Compound, Case, Functional, Remark, Result
"thermal TiSi2 ALD (first pulse: TiI4, second pulse: SiH2I2, substrate: Si-terminated TiSi2(111), Strukturbericht C54)", "doses: 10 Pa for 2 s then 100 Pa for 10 s, with 5 s purges", a mean-field microkinetic model on RPBE//rev-vdW-DF2 (worse than guessing on published processes), "this model missed its lab check; saturation is unsure, as dense layers rebuild the surface; no growth of TiSi2; that may be false, as this functional puts deposition too far uphill", net number of Si atoms deposited per unit area per cycle at 100 °C 0.00 atoms/nm²; net number of Ti atoms deposited per unit area per cycle at 100 °C 0.00 atoms/nm²; net number of Si atoms deposited per unit area per cycle at 200 °C 0.00 atoms/nm²; net number of Ti atoms deposited per unit area per cycle at 200 °C 0.00 atoms/nm²
"thermal ALD of WSi2 on Si-terminated tetragonal WSi2(112) from W((CH3)3CN)2(N(CH3)2)2, then SiHCl3, then H2", "doses: 10 Pa for 2 s then 100 Pa for 10 s then 100 Pa for 10 s, with 5 s purges", a mean-field microkinetic model on r²SCAN+rVV10//rev-vdW-DF2 (worse than guessing on published processes), "this model missed its lab check; growth from the precursor alone may be false; the model has no sink for the precursor's carbon, so any that stays limits growth; some by-products' volatility is assumed; saturation is unsure, as dense layers rebuild the surface; no growth of WSi2, with solid Si3N4 favoured; that may be false, as this functional puts deposition too far uphill", net number of Si atoms deposited per unit area per cycle at 100 °C 0.00 atoms/nm²; net number of W atoms deposited per unit area per cycle at 100 °C 0.00 atoms/nm²; net number of Si atoms deposited per unit area per cycle at 200 °C 0.00 atoms/nm²; net number of W atoms deposited per unit area per cycle at 200 °C 0.00 atoms/nm²